Calculated properties

1. NaBiS₂ (C2/c): r2SCAN+rVV10 bulk elastic modulus 50 GPa
2. La₂YAl₂N₃ (I4/mmm): a learned potential, on a structure that the potential relaxed and DFT didn't mean atomic volume of the structure optimised with a machine-learned potential and not with DFT 17.04 Å^3/atom, formation energy from a machine-learning potential on its own relaxed structure without DFT relaxation -1.196 eV per atom, ΔE_MLIP vs. competing phases (MLIP-relaxed, not DFT-relaxed) 178 meV/atom
3. HfMo₃Se₈ (P3m1): HSE06+D3 ΔHf -0.8 eV per atom
4. Li₁₆O₇(O₂) (I4/mmm): HSE06 theoretical Eg (direct) 5.97 eV, mass density 2.05 g/cc, decomposition energy (negative if stable) 51 meV/atom
5. Ti₂RuBe (P4/mmm), (0 0 1) slab: r2SCAN surface energy σ 2.6 J/m²
6. Th₂Co₂In (P4/mbm): r2SCAN magnetic moment per atom 0.0 Bohr magnetons per atom
7. PbMo₂O₅(SeO₃)₂ (P1̄): r2SCAN+rVV10 bulk elastic modulus 42 GPa
8. RuBr₂ (P3̄m1): optB86b-vdW mass density 6.32 g/cc, decomposition energy (negative if stable) 187 meV/atom